Calculated properties

At the MGGAC level, AuNiSr2P2 (space group P-6m2) shows a density of states within about 0.2 eV of the Fermi energy of 0.275 states/eV per atom.
At the HISS level, MoNa2Br6 (space group R-3) (-3% uniaxial strain along [11-20]) shows a net magnetic moment μ of 0.22 Bohr magnetons per atom.
At the rVV10 level, Pt2SnTiSe8 (space group P2/m) shows a density of states within about 0.4 eV of the Fermi energy of 0.325 states/eV per atom, an isotropic shear modulus μ (Hill approximation) of 21.13 GPa, a VRH Young's modulus of 54.45 GPa and a νH of 0.289.
According to HSE06+D3(BJ), ZrTiS2Se2 (space group P-3m1) (at 6 GPa) has a lowest zone-centre optic mode frequency (negative when imaginary) of 58.09 cm⁻¹.